Task: estimate the PBEsol result for Mn hopping between interstitial positions in sinoite (Si<sub>2</sub>N<sub>2</sub>O) (path: the lowest for long-range travel along one line, charge +2) (remark: not checked against measurements).
Answer: activation barrier for hopping 0.64 eV and volume of migration, defined as +∂E<sub>m</sub>/∂p 9.6 Å^3

Q: What does RPBE on r2SCAN geometries give for an Ag dopant on an Al site in Al<sub>3</sub>Ti (space group I4/mmm) (lowest-energy inequivalent site, rich limits bounded by the elemental phases or spontaneous vacancy formation, competing compounds not considered) (remark: not checked against measurements)?
A: The solution energy of Ag under Ti-rich conditions, relative to bulk Ag is 0.48 eV and the solution energy of Ag under Al-rich conditions, relative to bulk Ag is 1.00 eV.

Q: What does rev-vdW-DF2 give for *CH<sub>2</sub> → *CH + *H on TaSi<sub>2</sub>(10-12) (Si-terminated) (remark: this method missed its lab check; the surface itself rearranges)?
A: The activation energy from the adsorbed reactant is 0.52 eV.

Q: What does HSE06 (relaxed in HSE06) give for Cl at an interstitial site in amorphous In-Ga-Zn oxide (In:Ga:Zn = 2:1:1 at. ratio) (at a site where it rests at charge -1 as a chloride ion, with Cl bonded to Zn at 2.31 Å, In at 2.71 Å, In at 2.88 Å, In at 2.98 Å, Fermi level at the conduction band minimum, against ½Cl2) (remark: a learned potential made the glass; not checked against measurements; one site in one model)?
A: The ΔE<sub>f</sub> (charge -1) is -1.46 eV.

Task: estimate the r2SCAN ΔSCF result for the O atom (of those within 4 Å) whose 1s level changes most at an O vacancy holding one H (charge -1; with two electrons trapped on metals) in amorphous oxide of In and Ga in the atomic ratio 1:1 (remark: not checked against measurements; a learned potential made the glass; without the cell's charged background, about 0.2 eV higher per unit of positive charge; some sites may ionize in a larger cell; most sites are probably less stable than at charge +1).
Answer: O 1s ⟨ΔE<sub>b</sub>⟩ over 10 sites (zero at the mean O binding energy of the film without defects) -0.49 eV, minimum ΔE<sub>B</sub>(O 1s) over 10 sites, referenced to the mean for O in the defect-free film -0.91 eV and highest O 1s core-level shift among 10 sites, relative to the mean O 1s binding energy of the defect-free film 0.01 eV

Q: What does r2SCAN-D4//ωB97X-D3(BJ) give for the gas-phase dissociative ionization e⁻ + In(SiMe3)Cl2 → InCl2⁺ + SiMe3 + 2 e⁻ (remark: not checked against measurements)?
A: The 0 K thermochemical threshold energy is 10.88 eV.

Task: estimate the RPBE//rev-vdW-DF2 result for the elementary step SiH* → H* + Si* on F/Mo(110) (F precoverage 10.7 nm⁻²) (1.12 nm² surface supercell) (remark: the layer rearranges into a higher form than its reference, and a lower one may exist; the layer has a lower arrangement that the search missed; the saddle is mainly another motion than the bond's breaking).
Answer: activation energy from the adsorbed reactant 0.37 eV and activation energy of the reverse reaction from the separately adsorbed products 0.49 eV

Q: What does r2SCAN-D4/SMD//B3LYP-D4 give for aqueous Ge-H hydrolysis of the SiGe model cluster Ge(SiH<sub>3</sub>)<sub>2</sub>(OH)-H by H2O (direct reaction in pure water with 3 more waters included explicitly, no intermediate adduct) (remark: this method missed its lab check)?
A: The free energy of the pre-reaction complex with respect to the isolated reactants at 25 °C is 11.0 kJ mol⁻¹, the free energy change at 25 °C from the separate reactants to the transition state for Ge-O bond making, Ge-H bond breaking and 2 H transfers is 138.5 kJ mol⁻¹ and the Gibbs energy ΔG of the post-reactive complex relative to the reactants at infinite separation (25 °C) is 1.4 kJ mol⁻¹.

Task: estimate the HSE06 result for a vanadium dopant on a Si site in beta-Si<sub>3</sub>N<sub>4</sub> (space group P6<sub>3</sub>/m) (μ<sub>tot</sub>(q = +1) = 0 μB, μ<sub>tot</sub>(q = 0) = 1 μB).
Answer: (0/+) CTL above the VBM 1.13 eV and (0/+) CTL below the CBM 4.63 eV

Q: What does unimolecular rate theory on PBE0-D3(BJ) give for gaseous SiCl(CH3)3 (10 Pa mixed with 100 Pa of N<sub>2</sub>) (remark: the same calculation in ωB97M-V missed its lab check on main-group rates; faster routes may be missing)?
A: The log₁₀ of the overall single-step unimolecular decomposition rate (s⁻¹) at 100 °C is -28.3, the log₁₀ of the overall single-step unimolecular decomposition rate (s⁻¹) at 200 °C is -19.0, the log₁₀ of the overall single-step unimolecular decomposition rate (s⁻¹) at 300 °C is -13.3, the log₁₀ of the overall single-step unimolecular decomposition rate (s⁻¹) at 400 °C is -9.2 and the temperature at which the total single-step unimolecular decomposition rate constant reaches 0.01 s⁻¹ is 660 °C.

Q: What does r2SCAN+rVV10 give for a substrate-free ZrO<sub>2</sub> film with a thickness of 12 cation layers, cut parallel to the (011) plane of the polar Pca21 crystal (polar axis ∥ c, H<sub>2</sub>O adsorbed on both sides (3 per side per 38 Å² cell), the positive side losing 1 H⁺ per cell to the negative side) (remark: not checked against measurements; sensitive to the arrangement of H; the k-mesh can miss a band edge)?
A: The bulk-based EA of the positively polarized surface is 2.18 eV and the bulk-referenced electron affinity (negative polarization face) is 1.67 eV.

Task: estimate the ωB97M-V without VV10//ωB97X-D3(BJ) result for gaseous ZnEt (name: ethylzinc) (remark: not checked against measurements).
Answer: mean static electronic polarizability ⟨α⟩ 10.4 Å^3